4H-SiC in P63mc, Be on Si's site next to interstitial F, in its lowest form at each charge
functional: DFT (r2SCAN)
remark: the pair may not be bound; its two charges lie on unlike sites or axes; not checked against measurements
(-1/-3) charge transition level above the VBM: 2.33 eV
pressure coefficient of the (-1/-3) transition level relative to the valence band maximum: 4 meV/GPa
shift per unit pressure of the (-1/-3) trap depth measured from the conduction band edge, EC − ET: -1 meV/GPa

rhombohedral NbLiO3 in R3c, Bi_{Nb}
functional: hybrid DFT (HSE06)
remark: spin-orbit coupling matters here, and is left out; the host's gap is unsure
(0/-2) charge transition level above the VBM: 2.87 eV
(0/-2) charge transition level below the CBM: 2.26 eV

cubic ZnTe, Al_{Zn}-Al_{Zn} pair, charge-state-specific ground-state geometry
functional: DFT (r2SCAN)
remark: the pair may not be bound; not checked against measurements
(+2/0) charge transition level above the VBM: 1.44 eV
pressure coefficient of the (+2/0) transition level relative to the valence band maximum: -25 meV/GPa
shift per unit pressure of the (+2/0) trap depth measured from the conduction band edge, EC − ET: 126 meV/GPa

YAG (Al5Y3O12), Ce_{Y}
functional: hybrid DFT (HSE06)
remark: less sure for a partly filled d or f shell; a charge may not be stable; the carriers may be the host's own; the host's gap may be too narrow; not checked against measurements
(0/-1) charge transition level above the VBM: 6.18 eV
(0/-1) charge transition level below the CBM: 0.10 eV

wurtzite ZnO in P63mc, Al on Zn's site next to N on O's site, in its lowest form at each charge
functional: DD-r²SCAN
remark: the pair may not be bound; not checked against measurements
(+1/0) charge transition level above the VBM: 1.14 eV
pressure coefficient of the (+1/0) transition level relative to the valence band maximum: -18 meV/GPa
shift per unit pressure of the (+1/0) trap depth measured from the conduction band edge, EC − ET: 33 meV/GPa

HfZrO4 in Pc, Au on Hf's site, net spin 0 μB at charge -3 and 1 μB at charge -4
functional: DFT (r2SCAN)
remark: it has rearranged away from the named sites; one charge is never the lowest (negative U); this method missed its lab check
(-3/-4) charge transition level above the VBM: 4.33 eV
(-3/-4) charge transition level below the CBM: 0.14 eV

HfO2 in Pca21, C on O's site next to Ta on Hf's site, in its lowest form at each charge
functional: DD-r²SCAN
remark: its two charges lie on unlike sites or axes; not checked against measurements
(-1/-3) charge transition level above the VBM: 5.85 eV
pressure coefficient of the (-1/-3) transition level relative to the valence band maximum: 23 meV/GPa
shift per unit pressure of the (-1/-3) trap depth measured from the conduction band edge, EC − ET: -12 meV/GPa

rhombohedral Bi2Te3 in R-3m, W on Bi's site
functional: hybrid DFT (HSE06)
remark: spin-orbit coupling matters here, and is left out; less sure for a partly filled d or f shell; a charge may not be stable; this method missed its lab check
(+3/+1) charge transition level above the VBM: 0.02 eV
(+3/+1) charge transition level below the CBM: 0.84 eV